Computed values

We ran HSE06 on r2SCAN geometries on an O vacancy (charge +1; the missing O was bonded to 1 In, 1 Ga and 1 Zn; nearest metals In at 1.8 Å, Ga at 2.2 Å, Zn at 2.2 Å, Zn at 2.8 Å and Ga at 3.0 Å) in amorphous InGaZnO4 (cooled at 3 K/ps) (remark: not checked against measurements; a learned potential made the glass; it may ionize in a larger cell; this form is never the stable one in HSE06) and found that its rms EPR linewidth ΔB_rms (whole pattern, In, Ga and H hyperfine structure) is 352.8 mT, its standard deviation of the full EPR spectrum due to In, Ga and H hyperfine splittings excluding the largest-contributing nucleus is 18.8 mT and its spin-density participation ratio normalised to a cell of about 170 atoms is 0.051.